Mn3Nb6O11 in P-3m1
functional: r2SCAN+U
formation energy per atom: -2.46 eV per atom

PtGeSe in No. 29
functional: r2SCAN+rVV10
formation energy per atom: -0.63 eV per atom